DFT results

Au2V (#191)
functional: r²SCAN
remark: not the ground state; doubtful
bulk elastic modulus: 186 GPa

Al2NiV2B2 (#65)
functional: SevenNet-l3i5 (machine-learned potential)
bulk elastic modulus: 172 GPa

C6H14N4O4Se2 (#2)
functional: rVV10
bulk elastic modulus: 13 GPa

Pt5Yb (#191)
functional: PET-OMat-S (machine-learned potential)
bulk elastic modulus: 188 GPa

Zn2Si2P3Bi (#5)
functional: PET-OMat-S (machine-learned potential)
bulk elastic modulus: 67 GPa

Rh2Mo (#139)
functional: HSE
bulk elastic modulus: 286 GPa

CdMgSi2As4 (#82)
functional: MACE-MPA-0 (machine-learned potential)
bulk elastic modulus: 67 GPa

CsCl-type RuTi
functional: r²SCAN
remark: doubtful
bulk elastic modulus: 230 GPa

TaGe (#225)
functional: r²SCAN
bulk elastic modulus: 164 GPa

Sn3Ag4Au2 (#2)
functional: PET-OMAD-S (machine-learned potential)
bulk elastic modulus: 82 GPa

HgCdBeSe3 (#156)
functional: r²SCAN
bulk elastic modulus: 56 GPa

NiPt2Rh3Fe2 (#25)
functional: MACE-MPA-0 (machine-learned potential)
bulk elastic modulus: 215 GPa